When the (10-10) surface of AuCuSn2 (P-3m1) (14.7 Å film) is calculated with PET-OMAD-S (machine-learned potential), the specific surface energy is 0.75 J/m2.

We ran SevenNet-l3i5 (machine-learned potential) on a (110)-oriented TiWNi2 surface (P4/mmm) (3.7 Å film) and found that its specific surface energy is 2.22 J/m2.

When a (010)-oriented monoclinic KO3Cl surface (5.6 Å film) is calculated with DFT-PBEsol, the specific surface energy is 0.17 J/m2.

We ran revTPSS on the (100) surface of HfSiSe (P4/nmm) (5.4 Å film) (remark: doubtful: it includes the strain energy of another functional's geometry) and found that its specific surface energy is 1.86 J/m2.

We ran PET-MAD-S 1.6 (machine-learned potential) on a (001)-oriented BaAg2TiSe4 surface (I222) (8.4 Å film) and found that its specific surface energy is 0.28 J/m2.

When a (010)-oriented Al5InP3As3 surface (Cm) (12.0 Å film) is calculated with DFT (LDA) (remark: doubtful: it includes the strain energy of another functional's geometry), the specific surface energy is 0.95 J/m2.

When a (110)-oriented SiO2 surface (I-4) (12.5 Å film) is calculated with BKS (force field) (remark: doubtful), the specific surface energy is 2.47 J/m2. In the lab, SiO2 (amorphous) shows a mean surface energy of 0.259 J/m² (296 K, surface in air, HF solution calorimetry).

When a (001)-oriented surface of cuprostibite (Cu2Sb) (18.5 Å film) is calculated with PET-OMAD-S (machine-learned potential), the specific surface energy is 0.50 J/m2.

We ran PET-OMAD-S (machine-learned potential) on a (10-10)-oriented LiAuF6 surface (R-3) (5.8 Å film) and found that its specific surface energy is 0.53 J/m2.

When a (11-20)-oriented MoRu surface (P-6m2) (9.6 Å film) is calculated with PW91 (remark: doubtful: it includes the strain energy of another functional's geometry), the specific surface energy is 2.57 J/m2.

When a (100)-oriented orthorhombic PtSi surface (8.5 Å film) is calculated with RPBE (remark: doubtful: it includes the strain energy of another functional's geometry), the specific surface energy is 1.43 J/m2.

We ran PET-MAD-S 1.6 (machine-learned potential) on a (001)-oriented B1 HfN surface (11.3 Å film) and found that its specific surface energy is 1.44 J/m2.